First-principles data

PBEsol run on TaVN (space group P31m) finished: electrical resistivity at 300 K = 32.0 μΩ·cm